First-principles data

gaseous SnMe2(OAc), name: (acetato)dimethyltin by ωB97M-V//ωB97X-D3(BJ) (remark: not checked against measurements) → adiabatic electron affinity (rearranged anion) 2.19 eV
rutile TiO2 with 1 Mg for Ti and 1 W for Ti in 8 formula units, lowest arrangement found, stress-free, space group P1, the ideal rutile cell's axes a ≤ b, single domain at 0 K and fixed strain by LDA (remark: the same calculation in r2SCAN+rVV10 missed its lab check; a very soft mode makes the permittivity uncertain along one axis; the cell is polar, so this may be a frozen ferroelectric's response; undoped rutile TiO2 comes out much too soft) → smallest eigenvalue of the static dielectric tensor 80.6, middle eigenvalue of the static dielectric tensor 113, static relative permittivity ε_r (maximum principal value) 510
atomic S adsorbed on Ru(0001), with a full layer of H in fcc hollows, coverage 0.99 per nm² by r²SCAN+rVV10 → Bader net charge on the adsorbed molecule or its fragments -0.37 e, change in work function on adsorption (ΔΦ) -0.03 eV, absolute Hirshfeld spin moment of the adsorbate 0.00 μ_B
clean W(110), reaction [C2H3O2]* + Mo(PhEt)2 → [C2H3O2]Mo(PhEt)* + PhEt (Mo(PhEt)2 = bis(ethylbenzene)molybdenum) at a full inhibitor layer of acetic acid (bound by AcOH → C2H3O2* + ½ H2; 7.4 per nm²), 1.48 nm² surface unit cell by optB88-vdW//r²SCAN+rVV10 (remark: not checked against measurements) → reaction energy from the separated reactants to the adsorbed products 1.01 eV, overall energy change of reaction from isolated reactants to isolated products 1.22 eV
wurtzite AlN co-doped with Mg (25% of cation sites) and Ta (12.5% of cation sites), (0001) film, +1% biaxial strain, Al₃₀Mg₁₂Ta₆N₄₈ SQS cell, homogeneous polarization switching via the h-BN-like structure by r2SCAN (remark: not checked against measurements) → energy barrier to polarisation reversal, ΔE_b 171.5 meV per formula unit, energy of the polarization-reversed state with respect to the starting state, for a fixed dopant arrangement -0.5 meV per formula unit, half the switched polarization along c 116.9 μC/cm²
gas-phase reaction GeEt2 → GeHEt + C2H4 by ωB97M(2)//PBE0-D3(BJ) (remark: not checked against measurements) → reaction enthalpy at 298 K 119.6 kJ mol⁻¹
gaseous GeF2I2, name: difluorodiiodogermane by ωB97M-V without VV10//ωB97X-D3(BJ) (remark: not checked against measurements) → mean static electronic polarizability volume α′ 14.5 Å3
alpha-quartz silicon(IV) oxide in P3₂21, No. 154, gallium-on-silicon substitution, charge 0, spin 1/2, about C1 symmetry, nucleus: Si with 4 O at 1.59 to 1.69 Å, 1.69 Å from the atom with the most spin by HSE06 (remark: HSE06, which gave the structure, may spread the hole too far; the isotropic part lacks core polarization) → weakest principal silicon-29 hyperfine coupling 31.5 MHz, ²⁹Si hyperfine parameter A_2 (principal values ordered by magnitude) 33.7 MHz, largest-magnitude principal value of the ²⁹Si hyperfine tensor 34.7 MHz
CaHgPb in P6₃/mmc, No. 194, after r2SCAN structural relaxation by r2SCAN → ⟨v_F⟩ 7.90 ×10⁵ m/s
the aqueous cleavage of the Ge-H bond of GeH2(GeH3)-H (a cluster model of germanium) by OH⁻, 3 further explicit waters, etchant at 1 mol/L, direct path with no adduct by r²SCAN-D4/SMD//B3LYP-D4 (remark: this method missed its lab check; the change with temperature is unreliable; rough, as its top isn't a saddle; ωB97M-V's barriers for Ge and SiGe are far above those from measured etch rates) → lg(k/s⁻¹) per bond from Eyring theory at 80 °C and c(etchant) = 1 mol/L -7.3
hydroxylated monoclinic ZrO₂(1̄11) with 4.5 bridging OH nm⁻², reaction [C2H3O2]* + Ru(tmm)(CO)3 → [C2H3O2]Ru(tmm)(CO)2* + CO (Ru(tmm)(CO)3 = tricarbonyl(trimethylenemethane)ruthenium) at a full inhibitor layer of acetic acid (bound by AcOH + OH* → C2H3O2* + H2O; 4.5 per nm²), less one molecule per cell,, 1.33 nm² surface unit cell by ωB97M-V//r²SCAN+rVV10 (remark: not checked against measurements; an unconfirmed saddle) → TS energy relative to separated reactants 0.85 eV, activation energy E_a referenced to the adsorbed state 1.86 eV
the reaction H2O* + O* → 2 OH* on Ni(111) by optB88-vdW//rev-vdW-DF2 (remark: not checked against measurements) → surface reaction energy ΔE, each adsorbate in its own cell -0.26 eV